Q: What does DFT-r2SCAN give for Y2ScZrN4 in P2/m?
A: The Bader partial charge averaged over Y sites is 1.87 e, the Bader partial charge averaged over Sc sites is 1.85 e, the Bader partial charge averaged over Zr sites is 2.19 e and the Bader partial charge averaged over N sites is -1.94 e.

Task: estimate the DFT-r2SCAN result for As4Co2Hf2Pd2Zr in Pm, No. 6.
Answer: maximum ρλ over the transport axes 193 ×10⁻¹⁶ Ω m²

Task: estimate the r2SCAN+rVV10 result for HgKPuSe3 in Cmcm, No. 63.
Answer: mean energy of the filled plutonium 5f states measured from the valence band edge -0.78 eV, occupation n_4p per Se atom 4.7 and mean energy of the filled selenium 4p states measured from the valence band edge -2.64 eV

Q: What does DFT-r2SCAN give for Mn3RuTa4 in Pmmm, No. 47?
A: The ε1 at 633 nm is 20 and the imaginary dielectric function ε2(633 nm) is 31.

Task: estimate the DFT-r2SCAN result for AgCFeLa2 in P4/mmm, No. 123.
Answer: net magnetic moment μ 0.00 μB/atom

Q: What does DFT-r2SCAN give for IrCu3Zn4 in Pmma?
A: The minimum Cu–Zn interatomic distance is 2.55 Å and the minimum Ir–Zn interatomic distance is 2.60 Å.

Q: What does DFT-r2SCAN give for La3Pd5Al6 in Pmmn?
A: The mean La Bader volume is 21.5 Å³, the mean Pd Bader volume is 27.4 Å³ and the mean Al Bader volume is 12.2 Å³.

Task: estimate the DFT-r2SCAN result for Ca2MgPd in P4/mmm, No. 123.
Answer: lightness (L*) 84, CIELAB a* (+ red, − green) 6, CIELAB b* 10 and CIELAB chroma C* 12

Q: What does r2SCAN+U+rVV10 give for Br3CoCs in C2/m, No. 12?
A: The spacing between the uppermost valence band and the next one of like spin is 0.08 eV.

Q: What does DFT-r2SCAN give for Au2Ge4La3Rh2 in Immm, No. 71?
A: The ε1 at 633 nm is 4.4 and the imaginary dielectric function ε2(633 nm) is 16.

Task: estimate the DFT-r2SCAN result for Pa2Se7U2 in Imm2, No. 44.
Answer: occupation n_4p per Se atom 4.4 and band center ε_4p − EF of occupied Se states -3.58 eV

Task: estimate the DFT-r2SCAN result for B15CaK7Lu2O30 in R32, No. 155.
Answer: unsigned quadrupole coupling constant (QCC) of Lu 615 MHz and max. NQR freq. (Lu) 132 MHz